formula  space group  theory  result
Ba2CaPtO6  Fm-3m  r2SCAN  Pt spin moment magnitude (with SOC) 0.50 Bohr magnetons; O spin moment magnitude (with SOC) 0.14 Bohr magnetons; total spin moment (SOC included) 1.63 μB per formula unit
Bi$_{3}$SBr$_{7}$  P3m1, no. 156  r2SCAN+rVV10  electric field gradient V$_{zz}$ at Bi -19.5 ×10²¹ V/m²; quadrupole asymmetry parameter for bismuth 0.11; magnitude of the Bi quadrupole coupling constant 199 MHz; frequency of the uppermost Bi NQR line 33.1 MHz; electric field gradient V$_{zz}$ at S -2.36 ×10²¹ V/m²; quadrupole asymmetry parameter for sulfur 0.00
Ca$_{2}$CuIrO$_{6}$  P$\bar{1}$, no. 2  r2SCAN  elastic tensor component C$_{24}$ 1.8 GPa; elastic tensor component C$_{25}$ 6.2 GPa; elastic tensor component C$_{26}$ -0.3 GPa; elastic tensor component C$_{34}$ -19.6 GPa; elastic tensor component C$_{35}$ 3.3 GPa; elastic tensor component C$_{36}$ -0.5 GPa
Pu$_{4}$ZrO$_{10}$  R$\bar{3}$m, no. 166  r2SCAN  DOS effective mass m$_{d}$* of the conduction band 5.0 mₑ; effective density of states for electrons at T = 300 K 2.8e+20 cm^-3; ΔE to next CB (same spin) 0.10 eV; ΔE from CBM to opposite-spin CBM 0.18 eV; hole eff. mass 8.9 mₑ; effective hole mass for density of states calculations 3.7 mₑ
Rh$_{3}$PdSb$_{2}$  Pmc2$_{1}$, no. 26  r2SCAN  hyperbolic spectral bandwidth Δ(ħω) 0.00 eV; average interband ε₂ between 800 and 2500 nm 37
ScHfCu  C2/m, no. 12  r2SCAN  saturation magnetisation μ_0M_s 0.15 T; degree of spin polarisation at the Fermi energy -1 %
BaCu$_{2}$  P6/mmm, no. 191  r2SCAN  electric field gradient V$_{zz}$ at Ba -6.93 ×10²¹ V/m²; quadrupole asymmetry parameter for barium 0.00; magnitude of the Ba quadrupole coupling constant 39.5 MHz; frequency of the uppermost Ba NQR line 19.8 MHz; electric field gradient V$_{zz}$ at Cu 4.87 ×10²¹ V/m²; quadrupole asymmetry parameter for copper 0.00
ZnTaNbO$_{6}$  P$\bar{3}$1c, no. 163  HSE06  theoretical minimum vertical gap between the valence and conduction bands 4.65 eV; theoretical band gap in the presence of spin-orbit coupling 4.48 eV; theoretical minimum direct band gap with spin-orbit coupling 4.65 eV